Simulation summary

[r2SCAN meta-GGA] orthorhombic nickel monoboride(100) in No. 62, non-spin-polarized: surface energy = 2.0 J/m2
[HSE06 hybrid DFT] wurtzite beryllium selenide: calculated least direct gap = 4.98 eV, density = 4.28 g/cm³, energy above competing phases = 7 meV/atom; vs observed: BeSe (sphalerite, F-43m): density 4.315 g/cm³; BeSe (zincblende, F-43m): smallest direct gap 5.5 eV (direct gap at zone centre)